Rb2TeO2F4, (110) film, about 10 Å thick ({10-10} on the underlying hexagonal axes)
functional: HSE
ionization potential (IP): 7.13 eV

1T-zirconium ditelluride
functional: vdW-DF3-opt2
remark: doubtful
mean density of states in a window of roughly ±0.4 eV centred on E<sub>F</sub>: 0.318 states/eV per atom